First-principles data

- HfPd4In3 [I4/mmm]: r2SCAN meta-GGA Im ε_inter at ħω = 0.5 eV 28, Im ε_inter at ħω = 0.75 eV 38, Im ε_inter at ħω = 1 eV 32, Im ε_inter at ħω = 1.25 eV 25, Im ε_inter at ħω = 1.5 eV 25, Im ε_inter at ħω = 2 eV 18
- Fe7Ni [Im-3m]: r2SCAN meta-GGA Fe 3d PDOS per atom integrated over occupied states 6.8, occupied Fe 3d band centre relative to EF -2.51 eV, Ni 3d PDOS per atom integrated over occupied states 8.7, occupied Ni 3d band centre relative to EF -3.12 eV
- Ca4P2Te [Fd-3m]: r²SCAN+rVV10 electron effective mass for density of states calculations 0.64 m₀, effective density of states at the conduction band edge at 300 K 1.3e+19 cm⁻³, energy separation to the next conduction band 0.78 eV, effective hole mass 2.5 m₀, hole DOS mass mdh 8.7 m₀, hole effective density of states (Nv) at 300 K 6.4e+20 cm⁻³
- CuMg14FeO16 [Pmmm]: r²SCAN+U mean Bader atomic volume of copper 9.3 Å3, mean Bader atomic volume of magnesium 4.5 Å3, mean Bader atomic volume of iron 8.3 Å3, mean Bader atomic volume of oxygen 13.7 Å3